{"formula": "the gas-phase dissociation AlCl2(AsH3)⁻ (in loosely held pieces) → AlCl(AsH3)⁻ + Cl", "xc": "ωB97M-V//ωB97X-D3(BJ)", "remark": "not checked against measurements", "dissociation energy at 0 K [eV]": 5.28}
{"formula": "a-InGaZnO (In:Ga:Zn = 10:1:1)", "case": "O atom (of those within 4 Å) whose 1s level changes most at an O vacancy holding one H (charge -1; with two electrons trapped on metals)", "xc": "LAK ΔSCF on r²SCAN geometries", "remark": "not checked against measurements; a learned potential made the glass; without the cell's charged background, about 0.2 eV higher per unit of positive charge; most sites may ionize in a larger cell; some sites include a lasting rearrangement of the glass; most sites are probably less stable than at charge +1", "core-level O 1s binding-energy shift (relative to its element's mean in the defect-free film, mean over 9 sites) [eV]": -0.23, "core-level O 1s binding-energy shift (relative to its element's mean in the defect-free film, lowest of 9 sites) [eV]": -0.80, "core-level O 1s binding-energy shift (relative to its element's mean in the defect-free film, highest of 9 sites) [eV]": 0.27}
{"formula": "amorphous Al₂O₃ with 7.2 OH per 100 Å² of surface", "case": "reaction [C6H6N]* + W(CO)6 → [C6H6N]W(CO)5* + CO at a full inhibitor layer of aniline (bound by aniline + OH* → C6H6N* + H2O; 4.5 per nm²), 1.11 nm² of surface per supercell", "xc": "HSE06-D3(BJ)//r²SCAN+rVV10", "remark": "not checked against measurements; a structure isn't fully relaxed; from a constrained structure, not a true saddle; one patch of a glass that a learned potential made; the slab has a lower form", "transition-state energy (relative to the separated reactants) [eV]": 4.68, "activation barrier (from the adsorbed state) [eV]": 5.11}
{"formula": "the gas-phase dissociative electron attachment e⁻ + NsBu2 → CH3CH2CH(CH3)NC(CH3)CH2CH3 + H⁻", "case": "parent molecule: di-sec-butylaminyl radical", "xc": "B2GP-PLYP-D3(BJ)//ωB97X-D3(BJ)", "remark": "not checked against measurements", "thermochemical threshold energy at 0 K [eV]": 0.63}
{"formula": "single Mo adatom on the Ru_0.75Si_0.25 top layer of Ru(0001)", "xc": "RPBE", "remark": "not checked against measurements; the added element's arrangement is assumed", "hopping diffusion barrier in the easiest direction [eV]": 0.573}
{"formula": "3C-SiC:Ge (F-43m, [Ge] = 3.0×10²¹ cm⁻³, 6.25% of Si sites)", "case": "periodic charge-neutral doping, pristine r2SCAN lattice constants, SOC not included", "xc": "r2SCAN", "remark": "not checked against measurements", "band velocity relative to the undoped band's (corrected for the array's band folding, conduction band, at the level that one electron per dopant would reach)": 0.99, "spectral weight kept by the unfolded band (conduction band, at the level that one electron per dopant would reach) [%]": 99, "share of the band on Ge (conduction band, at the level that one electron per dopant would reach) [%]": 5.5, "share of the band on the replaced atom before doping (conduction band, at the level that one electron per dopant would reach) [%]": 4.7}
{"formula": "4H-carborundum", "sg": "P6₃mc, No. 186", "case": "interstitial C (Cᵢ), 4H polytype, charge -1, spin 1/2, about Cs symmetry, nucleus: C with 1 C at 1.43 Å and 3 Si at 1.78 to 2.03 Å, part of the defect, 1.43 Å from the atom with the most spin", "xc": "r²SCAN on HSE06 geometries", "remark": "in a test radical the isotropic part was over 25% off the all-electron value", "isotropic ¹³C hyperfine coupling a [MHz]": 4.55, "axial ¹³C hyperfine coupling b (A∥ = a + 2b) [MHz]": 11.0}
{"formula": "Si(111), each top Si atom capped by one H, after adsorption of 5.2 HCl nm⁻²", "case": "periodic surface cell, 1.15 nm² in area", "xc": "r²SCAN+rVV10", "remark": "a rebuilt layer, which a real surface needn't reach; from a provisional projection", "mean ICOHP of the intact back bonds to Si before the modification (lifted surface Si bonded to 2 Cl and 1 H of the added atoms) [eV]": -5.55, "mean ICOHP of the intact back bonds to Si after the modification (lifted surface Si bonded to 2 Cl and 1 H of the added atoms) [eV]": -5.59}
{"formula": "amorphous-phase InGaZnO₄", "case": "Zn atom (bonded to 3 O and 1 H; to 4 O without the defect; 1.72 Å from the defect) at an O vacancy holding two H (charge +2; as one H on metal and a hydroxyl; the missing O was bonded to 1 Ga and 3 Zn; nearest metals Zn at 1.8 Å, Zn at 1.9 Å, Zn at 2.7 Å, Ga at 3.1 Å and In at 3.4 Å)", "xc": "r2SCAN", "remark": "such values missed their lab check; a learned potential made the glass", "quadrupole coupling C_Q of ⁶⁷Zn [MHz]": -16.0, "field-gradient asymmetry η": 0.74}
{"formula": "the gas-phase reaction P(NHtBu)3 → P(NH2)(NHtBu)2 + Me2C=CH2", "xc": "ωB97M(2)//PBE0-D3(BJ)", "remark": "not checked against measurements", "activation enthalpy at 298 K (one step) [kJ/mol]": 285.8}
{"formula": "gas-phase dissociative ionization e⁻ + CuCl(PMe3) → CuCl⁺ + PMe3 + 2 e⁻", "xc": "ωB97M-V//ωB97X-D3(BJ)", "remark": "not checked against measurements", "thermochemical threshold energy at 0 K [eV]": 12.23}
{"formula": "amorphous In-Zn oxide (In:Zn = 1:1)", "case": "Zn atom (neighbours O at 1.89, 1.91, 2.16 and 2.36 Å; H at 1.88 Å; nearest metal In at 3.17 Å; 1.86 Å from the defect) at an O vacancy holding one H (charge +1; as H on metal; the missing O was bonded to 1 In and 3 Zn; nearest metals Zn at 1.9 Å, In at 1.9 Å, Zn at 2.1 Å, Zn at 2.6 Å and Zn at 3.3 Å)", "xc": "r²SCAN ΔSCF", "remark": "not checked against measurements; a learned potential made the glass; without the cell's charged background, about 0.2 eV higher per unit of positive charge", "core-level Zn 2p binding-energy shift (relative to its element's mean in the defect-free film) [eV]": 0.26}
{"formula": "low-cristobalite SiO₂(101) with 4.9 single silanol groups per square nanometre", "case": "reaction O-SiMe3* + BCl3 → O-BCl2* + SiMe3Cl (inhibitor's displacement; following O-H* + SiMe3(NMe2) → O-SiMe3* + HNMe2; the grafted Si is bonded to one O of the surface), slab model with a 1.63 nm² lateral cell", "xc": "rev-vdW-DF2//r²SCAN+rVV10", "remark": "not checked against measurements", "adsorption energy before reaction (negative if bound) [eV]": -0.56, "reaction energy (from the separated reactants to the separated products) [eV]": -0.28, "reaction energy (from the separated reactants to the adsorbed products, before desorption) [eV]": -0.78, "desorption energy of the gaseous product [eV]": 0.51}
{"formula": "reaction Al(dmap)(CH3)* → Al(dmap)* + CH3* on Ni(111)", "case": "dmap: 1-dimethylamino-2-propoxide", "xc": "harmonic transition-state theory on optB88-vdW//rev-vdW-DF2", "remark": "the same calculation in rev-vdW-DF2 missed its lab check on barriers", "log10 of the forward rate constant in s⁻¹ (200 °C)": 8.3, "log10 of the forward rate constant in s⁻¹ (300 °C)": 9.0, "log10 of the forward rate constant in s⁻¹ (400 °C)": 9.6, "log10 of the backward rate constant in s⁻¹ (300 °C, per site at unit coverages)": 7.7}
{"formula": "H₂O* → OH* + H* on N/Ti-terminated TiN(100)", "xc": "optB88-vdW//rev-vdW-DF2", "remark": "the same calculation in rev-vdW-DF2 missed its lab check", "activation barrier from the adsorbed reactant [eV]": 0.43, "energy of the transition state relative to the gas-phase reactant [eV]": -0.21}
{"formula": "amorphous indium gallium zinc oxide (In:Ga:Zn = 3:2:1 in atomic ratio) with interstitial oxygen", "case": "charge -2, as an oxide ion, with O bonded to Ga at 1.89 Å, Ga at 1.97 Å, In at 2.12 Å", "xc": "r2SCAN", "remark": "a learned potential made the glass", "highest harmonic wavenumber of the defect's atoms, with the host held [cm-1]": 556, "Bader charge of that O [e]": -1.31}
{"formula": "reaction NbH3Cp2(g) + 2 Si2H6(g) → NbSi2(s) + 2 cyclo[CH(SiH3)CHCHCHCH](g) + 9/2 H2(g)", "xc": "rev-vdW-DF2", "remark": "this method missed its lab check, putting depositions too far uphill", "electronic reaction energy [eV]": -1.07, "reaction free energy with each gas at 1 bar (200 °C) [eV]": -3.14, "reaction free energy with each gas at 1 bar (300 °C) [eV]": -3.54, "reaction free energy with each gas at 1 bar (400 °C) [eV]": -3.94}
{"formula": "the reaction Mo((CH3)3CN)(NH2)* → Mo((CH3)3CN)* + NH2* on Mo/N-terminated β-Mo2N(001)", "xc": "harmonic transition-state theory on rev-vdW-DF2", "remark": "this method missed its lab check on barriers; the program warned about an electronic state", "log10 of the forward rate constant in s⁻¹ (200 °C)": -1.0, "log10 of the forward rate constant in s⁻¹ (300 °C)": 1.5, "log10 of the forward rate constant in s⁻¹ (400 °C)": 3.3, "log10 of the backward rate constant in s⁻¹ (300 °C, per site at unit coverages)": 11.3}
{"formula": "boron monophosphide (BP)", "sg": "F-43m, No. 216", "case": "Te solute atom at an P lattice site, coherent TB on (111),, rotational twin, charge state +1", "xc": "PBEsol on rescaled r²SCAN geometries (VASP)", "remark": "not checked against measurements; uncertain by about 0.005 eV from the potential step across the fault", "segregation energy (on the site nearest the fault plane, negative if bound, from the side of the polar fault on which the guest's energy is lower) [eV]": -0.050}
{"formula": "interstitial H near the interface of amorphous Al2O3 on amorphous InGaZnO4", "case": "0.4 Å into the amorphous InGaZnO4 from interface 2, bonded to 1 O at charge +1, bonded to 1 In at charge -1, Fermi level at the VBM of amorphous InGaZnO4, against H2 molecules", "xc": "r2SCAN", "remark": "one site in one model; not checked against measurements", "formation energy (charge +1) [eV]": -2.44}
{"formula": "anatase titanium(IV) oxide", "sg": "I4₁/amd, No. 141", "case": "Cu replacing Ti (Cu_Ti), charge state -2, total spin 1/2, approximate point group C2v", "xc": "HSE06", "net spin on all the Cu atoms [electrons]": 0.79, "net spin on all the O atoms [electrons]": 0.18, "net spin on all the Ti atoms [electrons]": 0.04}
{"formula": "bare β-Si₃N₄ (0001) surface", "case": "surface Si atom (bonded to 3 N, and to N of the adsorbate; 0.2 Å below the adsorbate-free surface's top heavy atom; one of 2 alike) beside the adsorbed product of the step Hf(NEtMe)4 → Hf(NEtMe)3* + NEtMe*, θ = 0.67 nm⁻²", "xc": "r²SCAN+rVV10", "remark": "the surface is metastable, as it has a lower form; the product may have lower forms", "shortest bond length Si-N [Å]": 1.63, "longest bond length Si-N [Å]": 1.80, "bond length Si-N (to the adsorbate) [Å]": 1.96}
{"formula": "reaction Ta((CH3)3CN)(N(CH3)2)3* + H* → Ta((CH3)3CN)(N(CH3)2)2* + HN(CH3)2* on N-terminated ε-TaN(10-11)", "xc": "optB88-vdW//rev-vdW-DF2", "remark": "this method puts whole depositions too far uphill", "reaction energy (each species adsorbed separately) [eV]": -1.03}
{"formula": "gaseous MgCl(NHtBu)⁻", "case": "doublet, anion of: (tert-butylamido)chloromagnesium", "xc": "ωB97X-D3(BJ)", "Mg-Cl distance [Å]": 2.316, "Mg-N distance [Å]": 1.957, "Cl-Mg-N angle [degrees]": 123}
{"formula": "MoS₂/MoS₂/WS₂ trilayer (bottom to top) with AbA CaC AbA stacking", "case": "site letters run upward, cations lowercase and anions uppercase, layers constrained to equal in-plane lattice constants", "xc": "r²SCAN+rVV10", "remark": "not checked against measurements", "lattice constant [Å]": 3.172, "biaxial strain of the MoS2 layer [%]": 0.02, "biaxial strain of the WS2 layer [%]": -0.04, "interlayer binding energy (per interface) [meV/Å²]": 21.93, "electrostatic potential step (vacuum above minus below) [mV]": 33.0, "out-of-plane 2D polarization (positive upward) [pC/m]": 0.292}
{"formula": "T-phase (P42/nmc) HfO₂ (112) film with 3 layers of metal ions and vacuum on both sides", "case": "Miller indices referred to a 3.6 × 3.6 × 5.2 Å cell, clean surface, symmetry-constrained", "xc": "r²SCAN on r²SCAN+rVV10 geometries", "remark": "not checked against measurements; keeps its phase only while its symmetry is held", "surface energy (mean of both faces) [J/m²]": 1.98, "energy relative to the bulk monoclinic (P21/c) phase [meV per cation]": 1644.6, "magnitude of the difference between its faces' vacuum levels [eV]": 0.00}
{"formula": "N replacing O in the TaN(001) / a-HfO₂ / TaN(001) stack", "case": "2.1 Å from the outermost atomic plane of the electrode at interface 1, coordinated by 3 Hf and 1 Ta, 8.0×10¹³ cm⁻²", "xc": "LAK", "remark": "one site in one model", "number of Bader electrons that the electrode gains from the defect": -0.38, "Bader charge of the N atom [e]": -1.80}
{"formula": "NH₃ on W(110)", "xc": "RPBE//rev-vdW-DF2", "remark": "the same calculation in rev-vdW-DF2 missed its lab check on binding energies", "harmonic free energy of adsorption at 10 Pa (200 °C) [eV]": 0.38, "harmonic free energy of adsorption at 10 Pa (300 °C) [eV]": 0.59, "harmonic free energy of adsorption at 10 Pa (400 °C) [eV]": 0.81}
{"formula": "a-InGaZnO (In:Ga:Zn = 2:1:1)", "case": "O vacancy (charge +1; the missing O was bonded to 2 In and 2 Zn; nearest metals In at 2.1 Å, Zn at 2.2 Å, In at 2.3 Å, Zn at 2.5 Å and Zn at 3.5 Å)", "xc": "HSE06 on r²SCAN geometries", "remark": "not checked against measurements; a learned potential made the glass; it may ionize in a larger cell; this form is never the stable one in HSE06", "standard deviation of the whole ESR pattern from In, Ga and H hyperfine splittings [mT]": 206.0, "standard deviation of the whole ESR pattern from In, Ga and H hyperfine splittings (without the nucleus that adds most) [mT]": 86.9, "participation ratio of the spin (as a share of a cell of about 170 atoms)": 0.074}
{"formula": "amorphous In-Ga-Zn oxide (In:Ga:Zn = 4:1:1)", "case": "Ga atom (bonded to 5 O at 1.85 to 2.13 Å), defect-free, quenched sample 4", "xc": "r²SCAN with semicore states", "remark": "such values missed their lab check; a learned potential made the glass; the sign means little, as η is near 1", "quadrupole coupling C_Q of ⁷¹Ga [MHz]": 15.1}
{"formula": "gas-phase dissociation Mo(CO)2(CNMe) → Mo(CO)2 + CNMe", "case": "CNMe: methyl isocyanide", "xc": "ωB97M-V//ωB97X-D3(BJ)", "remark": "not checked against measurements; a ground state's spin is unsure", "bond dissociation energy at 0 K [eV]": 2.30}
{"formula": "bcc Mo(211) roughened by 0.5 monolayer of its own atoms on random lattice sites and then with 4.1 Cl atoms per nm², deposited at random and annealed", "case": "2-sample average, 146 Å² lateral cell", "xc": "r2SCAN", "remark": "not checked against measurements", "fraction of reflected electrons that keep their in-plane wavevector": 0.26, "fraction of electrons reflected into another band": 0.47}